Q: What does LDA give for GaBNP (space group P3m1)?
A: The E_form is -0.47 eV atom⁻¹.

Q: What does PBE give for Ta5Nb5Si6 (space group I-4) (+0.8% biaxial strain in the (001) plane)?
A: The theoretical E_gap is 0.00 eV.

Q: What does MACE-MPA-0 (machine-learned potential) give for L10 AuAg (space group P4/mmm) (-3% uniaxial strain along [100])?
A: The wavenumber of the lowest-lying optical phonon at the Brillouin zone centre (negative if imaginary) is 81.30 cm-1.

Q: What does rev-vdW-DF2 give for Cu2CdSnO4 (space group I4mm) (at 5 GPa)?
A: The near-Fermi-level density of states (DOS, window half-width ≈ 0.2 eV) is 0.392 states/eV per atom.

Q: What does PBEsol give for Na2H2OTe (space group Pm)?
A: The average volume per atom is 17.6 A^3/atom.

Q: What does LDA give for nickel?
A: The compression modulus is 251 GPa.
In the lab, Ni (Fm-3m) shows a bulk modulus of 186 GPa (300 K).

Q: What does MACE-MPA-0 (machine-learned potential) give for Mn2CuCoGe2 (space group P-6m2) (+1.6% uniaxial strain along [1-100])?
A: The strain energy Es is 1.747 meV atom⁻¹ and the uniaxial stress (tension positive) is 2.598 GPa.

Task: estimate the LAK result for chromium(III) nitride (space group I4/mmm) (-2.4% uniaxial strain along [110]) (remark: doubtful: it includes the strain energy of another functional's geometry).
Answer: strain energy Es 25.87 meV atom⁻¹